clean rutile TiO₂ (110) surface, ordered monolayer of the thiol C6HF5S (R-SH → RS* + H*, R = pentafluorophenyl, H* on a surface anion), 2.61 molecules per square nanometre, with 1 in the computational cell | rev-vdW-DF2 (remark: this kind of calculation missed its lab check; sensitive to the slab's thickness) | film thickness from the topmost atom of the uncoated substrate to the topmost atom of the monolayer, ignoring hydrogen 4.9 Å
a shorted capacitor of wurtzite AlN (0001) between Pt(111) electrodes, 8 cation planes thick, fcc Pt strained to fit the film, abrupt single-domain model, with 1/3 N removed and 1/3 O added for each outermost cation at its top interface, polarized away from the top interface | r2SCAN+rVV10 (remark: not checked against measurements) | bulk value of the average out-of-plane cation–anion polar shift 0.59 Å
gas-phase dissociative electron attachment e⁻ + YCp2H → YCpH + Cp⁻ | r2SCAN-D4//ωB97X-D3(BJ) (remark: not checked against measurements) | thermochemical reaction threshold ΔE(0 K) 2.74 eV
Ti (space group P63/mmc), free-standing 3.94 nm thick (0001) film, 17 atomic layers, 300 K, current along [1-100] | PBEsol on rescaled r2SCAN geometries (remark: not checked against measurements; functionals differ widely on its moments) | ballistic Landauer conductance per unit width at μ − E_F = -0.2 eV 32.3 G₀/nm | ballistic Landauer conductance per unit width at μ − E_F = -0.1 eV 33.2 G₀/nm | ballistic Landauer conductance per unit width at μ − E_F = +0.1 eV 40.9 G₀/nm | ballistic Landauer conductance per unit width at μ − E_F = +0.2 eV 51.9 G₀/nm
monoclinic ZrO₂, C_{O}-C_{O} pair, charge 0, on the O site with 4 Zr at 2.15 to 2.27 Å and the O site with 3 Zr at 2.05 to 2.16 Å, atom: Zr with 5 O at 2.03 to 2.45 Å and 2 C at 2.16 to 2.21 Å, 2.2 Å from the defect | PBEsol ΔSCF on r2SCAN geometries (remark: such values missed their lab check, which had only other elements) | Zr 3d binding energy shift with respect to the pristine bulk -1.35 eV
bilayer of α-In2Se3-type Al2Te3 (fourfold side down) in AbBcA CaAbC stacking, sites labeled bottom to top, uppercase for anions and lowercase for cations | LDA (remark: not checked against measurements; rough, as the gap is nearly or fully closed) | relative stacking energy, referenced to AbBcA BcCaB 8.15 meV per unit cell | spacing of the atomic planes bounding the van der Waals gap 3.339 Å | potential step ΔV (upper minus lower vacuum) -2050.4 mV | wavenumber of the rigid-layer shear mode 12.0 cm-1 | out-of-plane rigid-layer mode frequency 22.1 cm-1
alpha-quartz GeO₂, V_{O}-Al_{Ge} pair, charge 0, spin 1/2, about C1 symmetry, nucleus: O with 2 Ge at 1.74 to 1.78 Å, 1.78 Å from the atom with the most spin | HSE06 | isotropic ¹⁷O HFCC -28.6 MHz | A_dip(¹⁷O) (A∥ = A_iso + 2A_dip) -22.1 MHz | net unpaired spin inside the atomic Voronoi polyhedron 0.123 electrons | integrated s spin density inside the atomic PAW sphere 0.004 electrons | N_p↑ − N_p↓ in the atom's PAW sphere 0.107 electrons
cubic Y₂O₃, N_{O}-Ge_{Y} pair, charge +3, spin 1/2, on the Y site with 6 O at a mean 2.28 Å, about C1 symmetry, nucleus: N with 1 O at 1.35 Å, 1 Ge at 1.90 Å and 1 Y at 3.13 Å, part of the defect and with the most spin | HSE06 | ¹⁴N isotropic hyperfine coupling constant 30.9 MHz | axial part b of the ¹⁴N hyperfine interaction (A∥ = a_iso + 2b) 36.9 MHz | e²Qq/h (¹⁴N) -4.31 MHz | nuclear quadrupole coupling asymmetry η 0.89 | net unpaired spin inside the atomic Voronoi polyhedron 0.721 electrons | integrated s spin density inside the atomic PAW sphere 0.020 electrons
Ga-Zn-O in the amorphous phase (Ga:Zn at. ratio 1:2), O atom (bonded to 1 Ga and 3 Zn; 3.97 Å from the defect) at an O vacancy (charge 0; the missing O was bonded to 1 Ga and 3 Zn; nearest metals Zn at 1.4 Å, Ga at 1.7 Å, Zn at 1.9 Å, Zn at 2.4 Å and Zn at 3.4 Å) | LAK on r2SCAN geometries (remark: such values missed their lab check; a learned potential made the glass) | ¹⁷O quadrupolar coupling constant C_Q 2.61 MHz
C (space group Fd3̄m, #227), N_{C}-N_{C} pair, charge 0, D3d symmetry, atom: one of the defect's two N, with 3 C as neighbours | r2SCAN | largest wavenumber from the one-atom partial Hessian (rest of the lattice frozen) 1009 cm-1 | ν̃_E (intermediate-stiffness axis, all other atoms fixed) 997 cm-1 | single-atom vibrational frequency in the softest direction with all other atoms frozen 760 cm-1
AlCl₂I* → AlClI* + Cl* on η2-CuAl(001) (Al/Cu-terminated, axis convention b < c < a) | r2SCAN+rVV10//rev-vdW-DF2 (remark: this method puts whole depositions too far uphill) | surface reaction energy ΔE, each adsorbate in its own cell 0.14 eV
amorphous In-Ga-Zn oxide (In:Ga:Zn = 1:3:2), O atom (neighbours Ga at 1.80 Å (which has 4 O), Ga at 1.86 Å (4 O), Zn at 2.05 Å (5 O); 3.01 Å from the defect) at an O vacancy (charge 0; the missing O was bonded to 1 In and 2 Ga; nearest metals Ga at 1.8 Å, In at 1.8 Å, Ga at 2.8 Å, Ga at 3.3 Å and Zn at 3.3 Å), 1 eV broadening, energy scale calibrated to ZnO's measured peak | r2SCAN with half a core hole (remark: such values missed their lab check; a learned potential made the glass) | O K-edge absorption threshold (taken at a cross-section of 0.25 Mb) 531.60 eV | O K-edge absorption centroid position in the 528–548 eV window 539.47 eV | oxygen K-edge absorption peak energy (1st of 4 peaks) 535.1 eV | photon energy of O K-edge absorption peak 2 of 4 538.4 eV | O K-edge XANES peak position (peak 3 of 4) 540.9 eV | O K-edge XAS peak position (4th of 4 peaks) 545.5 eV
gaseous Hf(NMe2)3(OMe), name: tris(dimethylamido)(methoxo)hafnium | binary-encounter-Bethe (BEB) theory on G0W0 levels//ωB97X-D3(BJ) (remark: not checked against measurements) | total ionization cross section at an incident electron energy of 10 eV 1.07 Å² | total ionization cross section at an incident electron energy of 12 eV 2.71 Å² | total ionization cross section at an incident electron energy of 15 eV 6.15 Å² | total ionization cross section at an incident electron energy of 20 eV 14.2 Å² | total ionization cross section at an incident electron energy of 30 eV 25.5 Å² | total ionization cross section at an incident electron energy of 50 eV 34.6 Å²
reaction of GeH₄ with CH₃SH to form GeH₃SCH₃ and H₂ in the gas phase | transition-state theory with Eckart tunneling on ωB97M-V//ωB97X-D3(BJ) (remark: this method missed its lab check on rates) | base-10 logarithm of the limiting high-pressure rate constant k_∞ in cm³ molecule⁻¹ s⁻¹ at 100 °C -42.5 | base-10 logarithm of the limiting high-pressure rate constant k_∞ in cm³ molecule⁻¹ s⁻¹ at 200 °C -36.5 | base-10 logarithm of the limiting high-pressure rate constant k_∞ in cm³ molecule⁻¹ s⁻¹ at 300 °C -32.4 | base-10 logarithm of the limiting high-pressure rate constant k_∞ in cm³ molecule⁻¹ s⁻¹ at 400 °C -29.4
reaction Ru(C6H6)* → Ru(cyclo[CCHCHCHCHCH])* + H* on Al/Ru-terminated RuAl(110) | RPBE//rev-vdW-DF2 (remark: this method puts whole depositions too far uphill; an adsorbate's ring lies on the surface, and has nearly left its metal) | surface reaction energy ΔE, each adsorbate in its own cell 0.25 eV
a Si dangling bond (backed by one Ge, one O and one Si) near the interface of SiO2 on Si0.5Ge0.5(001) strained to Si, 0.7 Å into the Si0.5Ge0.5 from interface 2, total charge 0, reaction: Si• + H2 → Si-H + H | r2SCAN+rVV10 (remark: one path at one site in one model; the same calculation in HSE06 missed its lab check) | ΔE(∞), reactants and products each at infinite separation 1.29 eV
Ni interstitial in a-ZrSiO₄, charge state q = +2, lowest-energy site per supercell, averaged over supercells | r2SCAN (remark: this method missed its lab check; a learned potential made the glass) | distance between Ni and the closest atom 1.89 Å
MgO, V_{O} defect, overall spin moment 1 μB when the defect charge is +1, 0 μB when it is 0 | HISS (remark: such values missed their lab check) | lattice relaxation energy in charge state +1, starting from the relaxed structure of charge state 0 1.30 eV | Huang-Rhys parameter for charge state +1, from the relaxed geometry of charge state 0 18 | 1D effective phonon energy ħΩ, charge +1, +1/0 CCD 64 meV | lattice relaxation energy in charge state 0, starting from the relaxed structure of charge state +1 1.28 eV | Huang-Rhys parameter for charge state 0, from the relaxed geometry of charge state +1 18 | 1D effective phonon energy ħΩ, charge 0, +1/0 CCD 65 meV
GaN in the NaCl (B1) structure containing 25% chromium on the metal sites, zero pressure, one Ga₃₆Cr₁₂N₄₈ SQS | HSE06 on r2SCAN+rVV10 geometries (remark: the same calculation in r2SCAN+rVV10 missed its lab check; a structure has almost no gap, so the k-mesh may be too coarse; an electronic state is unsure) | energy difference from the wurtzite phase, E − E_wurtzite 358.3 meV per formula unit
reaction WBr5(g) + 15/17 (CH3)3CNH2(g) → W(s) + 20/17 CH3CCH(g) + 0.4412 N2(g) + 5 HBr(g) | RPBE//rev-vdW-DF2 (remark: this method missed its lab check, putting depositions too far uphill) | ΔE_rxn (electronic) 4.38 eV | reaction Gibbs energy at 200 °C with all gaseous species at partial pressures of 1 bar 0.44 eV | reaction Gibbs energy at 300 °C with all gaseous species at partial pressures of 1 bar -0.23 eV | reaction Gibbs energy at 400 °C with all gaseous species at partial pressures of 1 bar -0.90 eV
In-Ga-O in the amorphous phase (In:Ga at. ratio 2:1), O atom (neighbours Ga at 1.94 Å (which has 5 O), In at 2.13 Å (6 O), In at 2.23 Å (6 O), In at 2.27 Å (6 O)), no defects, quench #3 | LAK ΔSCF on r2SCAN geometries (remark: not checked against measurements; a learned potential made the glass) | O 1s XPS binding energy shift vs. the mean over O atoms in the defect-free film 0.30 eV
initially clean, siloxane-terminated α-quartz SiO₂(0001) surface after adsorption of 7.0 HBr molecules per nm², removal of one surface atom as H2O(g), 1.44 nm^2 surface supercell | HSE06//r2SCAN+rVV10 (remark: not checked against measurements; a rebuilt layer, which a real surface needn't reach; an upper bound) | removal energy at the easiest site found, with any ligands taken from the surface 0.71 eV
the reaction MoO2(acac)2* → MoO2(acac)* + acac* on Mo(110) precovered with 9.1 NH per nm², 1.75 nm² cell, acac: acetylacetonate | harmonic transition-state theory on r2SCAN+rVV10//rev-vdW-DF2 (remark: the same calculation in rev-vdW-DF2 missed its lab check on clean surfaces' barriers; the layer has a lower arrangement that the search missed; the barrier may be too high, as the path starts above the reactants' lowest state; the layer rearranges into a higher form than its reference, and a lower one may exist; any barrier to entering the layer is left out; only an estimate, as no saddle converged; may be too fast, as any rise to the separated fragments isn't counted) | log10 of the reactive sticking coefficient at 300 °C, neglecting site blocking by the layer 0.0
InAl3P4 (space group P-43m), Co on Al's site, an ordered alloy, with the pure elements as reservoirs | rev-vdW-DF2 with HSE06 band edges (remark: not checked against measurements) | formation energy (E_F = E_g/2) 2.34 eV | defect charge state q (E_F at midgap) -1 e